Calculated properties

r2SCAN predicts that Al on Si's site next to C on Si's site in diamond cubic Si (Fd-3m) (charge -1, C3v symmetry, atom: the defect's Al, with 1 C and 3 Si as neighbours) has a single-atom spring constant k_max along the stiffest direction with all other atoms clamped of 11.6 eV/Å², a middle eigenvalue of the on-site force-constant matrix with all other atoms held fixed of 10.3 eV/Å² and a minimum principal value of the onsite force-constant tensor Φ_ii (all other atoms clamped) of 10.1 eV/Å².
r2SCAN gives hcp Ru asymmetric 86° GB (8 -9 1 5)/(4 -3 -1 -15) with interstitial O (site ranked 58 of 143 from the most stable by a learned potential, 0.97 solute atoms per nm²) (remark: not checked against measurements) a segregation energy, E_seg = E(segregated) − E(most stable site in bulk Ru) of -1.29 eV.
BEEF-vdW + harmonic transition-state theory on rescaled rev-vdW-DF2 geometries and vibrations gives inward nitrogen diffusion at TaSi2(10-12) (Si-terminated) (1.0 N atoms/nm², from its most stable site up to 2.15 Å deep to that 2.15 to 4.3 Å deep) (remark: not checked against measurements; rough, as the saddle is mainly a motion of other atoms; the saddle leads to a state with a displaced host atom) a lg(k/s⁻¹) at 200 °C of -1.4, a lg(k/s⁻¹) at 300 °C of 1.1 and a lg(k/s⁻¹) at 400 °C of 2.9.
PBEsol (partly with r²SCAN force constants) + T-matrix and Boltzmann transport gives interstitial Ni in 3C-SiC (F-43m) (neutral) (remark: the same calculation in r2SCAN missed its lab check; may not be converged in the phonon mesh) a defect density threshold for 10% suppression of κ_ph at T = 300 K of 2.5e+18 cm⁻³ and a defect density threshold for 50% suppression of κ_ph at T = 300 K of 7e+19 cm⁻³.
binary-encounter-Bethe (BEB) theory on Hartree-Fock orbitals with an ωB97M-V threshold predicts that gaseous SeBr(NH2) (name: amidobromoselenium) (remark: not checked against measurements) has a Maxwellian EII rate coefficient at kT_e = 2 eV of 4.6e-16 m³/s, a Maxwellian EII rate coefficient at kT_e = 3 eV of 3.2e-15 m³/s, a Maxwellian EII rate coefficient at kT_e = 5 eV of 1.8e-14 m³/s and a Maxwellian EII rate coefficient at kT_e = 10 eV of 8.5e-14 m³/s.
RPBE ΔSCF on r²SCAN+rVV10 geometries gives a Si atom (in CH3Cl2Si; bonded to C and 2 Cl, and to O of the surface) of reacted SiMeCl3 (split into CH3Cl2Si (on Ir and O) and Cl (on Ir)) on p(2×2)-O/Ir(111) (0.25 ML, fcc hollow) (coverage 0.98 per nm²) (remark: not checked against measurements; other products may be lower) a core-level Si 2p3/2 binding-energy shift (relative to Si bonded to C and 3 Cl in gaseous SiMeCl3, after adding the adsorbate-free surface's work function) of -2.12 eV.
transition-state theory on HSE06-D3(BJ)//r²SCAN+rVV10 predicts that bis(cyclopentadienyl)dimethylhafnium adsorbed on amorphous Al2O3 with 7.2 OH per nm² (1.11 nm² cell) (remark: not checked against measurements; includes a surface proton's move; one patch of a glass that a learned potential made; the slab has a lower form) has an Arrhenius E_a for molecular desorption at 250 °C of 0.96 eV, a lg(k_des/s⁻¹), molecular desorption, T = 150 °C of 8.3, a lg(k_des/s⁻¹), molecular desorption, T = 250 °C of 10.5, a lg(k_des/s⁻¹), molecular desorption, T = 350 °C of 12.0 and a lg(k_des/s⁻¹), molecular desorption, T = 450 °C of 13.0.
r²SCAN+rVV10 predicts that a Si atom (bonded to 2 C and 2 N, and to N of the surface) of intact adsorbed SiMe2(NMe2)2 on clean (100) facet of the cubic polymorph of TaN (distorted structure) (coverage 0.65 per nm²) (remark: the thin slab distorts; the surface is metastable, as it has a lower form; partly dissociated, with a bond stretched by over 18%) has a min. Si-C bond distance of 1.89 angstrom, a maximum Si–C bond length of 1.90 angstrom, a bonded Si–N distance of 2.06 angstrom, a d(Si–N_surf) of 1.78 angstrom and a height above the topmost non-hydrogen atom of the adsorbate-free surface of 2.0 angstrom.
r2SCAN gives an In atom (bonded to 5 O at 2.08 to 2.24 Å) in a-InGaZnO (In:Ga:Zn = 1:1:2) (defect-free, quenched sample 5) (remark: such values missed their lab check, which had only other elements; a learned potential made the glass) a C_Q (e²qQ/h) of ¹¹⁵In of 75 MHz and a quadrupolar asymmetry parameter η_Q of 0.64.
scalar-relativistic r²SCAN gives the titanium–yttrium neutral-atom pair in isolation (lowest electronic state found) a highest occupied one-electron energy level at an internuclear separation of 1.2 Å of -3.08 eV, a highest occupied one-electron energy level at an internuclear separation of 1.3 Å of -2.78 eV, a highest occupied one-electron energy level at an internuclear separation of 1.4 Å of -2.57 eV, a highest occupied one-electron energy level at an internuclear separation of 1.5 Å of -2.71 eV, a highest occupied one-electron energy level at an internuclear separation of 1.6 Å of -2.57 eV and a highest occupied one-electron energy level at an internuclear separation of 1.8 Å of -2.44 eV.
LC-ωPBE-D3(BJ)/SMD//B3LYP-D4 gives Si-O bond breaking by HF2⁻(aq) in SiO2 modeled as a Si(OH)3-OSiF3 cluster (3 further explicit waters, etchant at 1 mol/L, associative path) (remark: this method missed its lab check) a Gibbs energy change ΔG for forming the prereaction complex from the separated reactants at 25 °C of 7.6 kJ mol⁻¹, a ΔG‡(TS1) vs. separated reactants (Si–F formation, 25 °C) of 35.1 kJ mol⁻¹, a Gibbs free energy of the intermediate (adduct) relative to the separated reactants at 25 °C of 8.6 kJ mol⁻¹, a ΔG_TS2 (Si-O breaking + H transfer, T = 25 °C, relative to the free reactants) of 37.0 kJ mol⁻¹ and a product-complex free energy at 25 °C, referenced to the free reactants of 9.9 kJ mol⁻¹.
PBEsol gives Mg/Si co-substituted wurtzite AlN with cation-site fractions of 16.7% Mg and 16.7% Si ((0001) film at 0% biaxial strain, one quasi-random Al32Mg8Si8N48 cell) (remark: the same calculation in r2SCAN+rVV10 missed its lab check) an ε_∞,⊥ of 4.60 and an electronic contribution-only relative permittivity ε_∞,33, 3 ∥ c of 4.83.
r²SCAN+rVV10 gives atomic F adsorbed on α-quartz SiO2(0001) with 9.7 F per nm² (coverage 0.70 per nm²) (remark: not checked against measurements; a bond of the surface opens) an adsorption energy, negative when adsorption is favourable of -0.95 eV and an adsorption energy relative to ½ F2 of -0.09 eV.
optB88-vdW//rev-vdW-DF2 predicts that the reaction NiCp2(g) + 3 SiH2Cl2(g) → NiSi(s) + 2 SiCl2(g) + 5 C2H2(g) + 2 H2(g) + 2 HCl(g) (remark: this method missed its lab check, putting depositions too far uphill) has a ΔE_el for the reaction of 12.68 eV, a reaction free energy at 200 °C with each gas at 1 bar of 7.00 eV, a reaction free energy at 300 °C with each gas at 1 bar of 5.94 eV and a reaction free energy at 400 °C with each gas at 1 bar of 4.88 eV.
r2SCAN gives PdGa5 (I4/mcm) a cell length a of 6.433 angstrom and a unit-cell parameter c of 9.916 angstrom. Measurements on PdGa5 (I4/mcm) find a = 6.448, c = 10.003 Å (Ga5Pd type).
B2GP-PLYP-D3(BJ)//ωB97X-D3(BJ) gives the gas-phase dissociative ionization e⁻ + BMe(NH3) → BMe + NH3⁺ + 2 e⁻ (remark: not checked against measurements) a thermodynamic threshold (T = 0 K) of 10.38 eV.
rev-vdW-DF2 gives the TiCl4 crystal (molecular crystal, space group P21/c, 4 formula units per primitive cell) (remark: this method missed its lab check on differences between like compounds; probably too high, as the crystal has no thermal expansion or disorder) an entropy change on sublimation at 298 K and 1 bar of 153 J/(mol K).
PBEsol + Landauer transport predicts that Al at the Σ17 (410)[001] symmetric tilt grain boundary in fcc Cu (substituting for Cu, 1.26 solute atoms per nm²) (remark: the same calculation in r2SCAN missed its lab check on pure metals' clean boundaries; may not be converged) has a solute-induced increase in specific grain boundary resistance of -0.008 fΩ m², a specific resistance of 0.120 fΩ m², an average reflection probability R of 12.0 % and a G/A (Landauer) of 1.002 ×10¹⁵ S/m².
B2GP-PLYP-D3(BJ)//ωB97X-D3(BJ) gives gaseous NiOF (name: fluorooxonickel) (remark: the doublet is spin-contaminated, so the true gap may differ much) a relative electronic energy of the doublet state (quartet = 0) of 1.00 eV.
r²SCAN-D4//ωB97X-D3(BJ) gives the gas-phase dissociation IrCp → Ir + Cp (remark: not checked against measurements; includes a large, rough spin-orbit shift) a BDE(0 K) of 3.04 eV.
RPBE on r²SCAN+rVV10 geometries predicts that a polar orthorhombic Hf0.5Zr0.5O2(001) thin film (space group Pca2_1) with silicon-terminated CoSi2(001) top and bottom electrodes shorted together (8 cation planes thick, ordered alloy, fluorite-type CoSi2 strained to fit the film, abrupt single-domain model, polarization counted from cubic fluorite, with 1 O removed for each outermost cation at its top interface, polarized toward the top interface) (remark: not checked against measurements; the electrode is strained by up to 5.1%) has an out-of-plane electric field E_z inside the film (negative if antiparallel to P) of -4.5 MV/cm.
scalar-relativistic PBE0 gives the beryllium–antimony neutral-atom pair in isolation (lowest electronic state found, relative to the separate atoms) (remark: not checked against measurements) an E_int at R = 0.125 Å of 9320.3 eV, an E_int at R = 0.15 Å of 6802.5 eV, an E_int at R = 0.2 Å of 4031.2 eV, an E_int at R = 0.25 Å of 2553.3 eV, an E_int at R = 0.3 Å of 1685.3 eV and an E_int at R = 0.35 Å of 1160.1 eV.
r²SCAN+rVV10 predicts that wurtzite Al0.67Sc0.33N doped with 2.08% In on the cation sites (stress-free, one quasi-random Al31Sc16InN48 cell, lowest unconstrained path found for polarization reversal in 48 formula units) (remark: not checked against measurements) has an energy barrier for polarization reversal of 68.8 meV per formula unit.
r²SCAN+rVV10 gives layered hexagonal (held flat) AlN with Gd on 16.7% of the cation sites (stress-free, one quasi-random Al40Gd8N48 cell) an effective number of nearest neighbors of Al of 4.2, an average length of bonds to Al of 1.952 angstrom, an effective number of nearest neighbors of Gd of 4.8, an average length of bonds to Gd of 2.257 angstrom, an effective number of nearest neighbors of N of 3.9 and an average length of bonds to N of 1.970 angstrom.